1. O5 Sr2 W1 (space group P2₁2₁2₁, no. 19): r²SCAN+U K0 94 GPa